Computed values

Calculations on Fe₂Co₂PdNi (P4/mmm) with AM05 yield a calculated VBM–CBM gap of 0.00 eV.

With GW (G0W0 from LDA), we obtain for h-BN (P63/mmc) (+2% biaxial strain in the (0001) plane, other dimensions held) a calculated VBM–CBM gap of 4.68 eV. Experiment gives unstrained BN (hexagonal, P63/mmc) a band gap of 6.4 eV (approximate).